Computed values

hydroxylated monoclinic HfO2(-111), with 2.3 terminal OH and 2.3 bridging OH per nm², C atom (in C6H14O2Ti; bonded to 3 H and C; 2.4 Å above the adsorbate-free surface's top heavy atom; one of 2 alike) of the adsorbed product of the step O-H* + O-Ti(OiPr)3* → (O)2Ti(OiPr)2* + iPrOH (earlier: Ti(OiPr)4 binds at O-H and loses OiPr as iPrOH), coverage 0.76 per nm²
functional: HSE06 ΔSCF on r2SCAN+rVV10 geometries
remark: its lab check passed, but had no case like this; the product may have lower forms
C 1s core ionization energy (relative to the vacuum level of the surface with no adsorbate, calibrated using one experimental peak): 289.43 eV

Si3N4(0001) (β phase, OH: 6.0 nm⁻², NH: 6.0 nm⁻²), C atom (in C12H33N4Zr; bonded to 3 H and N; C-N 1.44 Å; one of 3 alike) of reacted Zr(NEtMe)4 (turned into C12H33N4Zr (with H from the slab, on O)), surface coverage 0.67 nm⁻²
functional: r2SCAN ΔSCF on r2SCAN+rVV10 geometries
remark: its lab check passed, but had no case like this; the surface is metastable, as it has a lower form; other products may be lower
C 1s core ionization energy (relative to the vacuum level of the surface with no adsorbate, calibrated using one experimental peak): 290.72 eV

α-cristobalite SiO2(101) with 4.9 Q³ silanols/nm², C atom (in C5H14OSbSiTe; bonded to 3 H and Si; one of 3 alike) of the adsorbed product of the step O-Sb(OEt)2* + Te(SiMe3)2 → O-Sb(OEt)(Te(SiMe3))* + SiMe3(OEt) (earlier: Sb(OEt)3 binds at O-H and loses OEt as EtOH), surface coverage 0.61 nm⁻²
functional: PBEsol ΔSCF on r2SCAN+rVV10 geometries
remark: its lab check passed, but had no case like this; the product may have lower forms; less sure, as electrons probably drifted into a level that the hole pulls down
C 1s core ionization energy (relative to the vacuum level of the surface with no adsorbate, calibrated using one experimental peak): 289.77 eV

amorphous Al2O3 with a surface OH density of 7.2 nm⁻², C atom (in C12H31MoN4; bonded to 3 H and C; one of 6 alike) of reacted Mo(NtBu)2(NMe2)2 (turned into C12H31MoN4 (with H from the slab, on O)), surface coverage 0.45 nm⁻²
functional: PBEsol ΔSCF on r2SCAN+rVV10 geometries
remark: its lab check passed, but had no case like this; one small patch, and a learned potential made the glass; the surface is metastable, as it has a lower form; other products may be lower
C 1s core ionization energy (relative to the vacuum level of the surface with no adsorbate, calibrated using one experimental peak): 290.38 eV